Q: What does GGA-PBEsol give for AsBa$_{4}$Mg$_{4}$O$_{2}$P$_{3}$ [#38]?
A: The ΔE$_{f}$ is -1.45 eV atom⁻¹.

Task: estimate the HSE result for AgCaLaTe$_{3}$ [#11] (remark: doubtful: it includes the strain energy of another functional's geometry).
Answer: ΔE$_{f}$ -1.43 eV atom⁻¹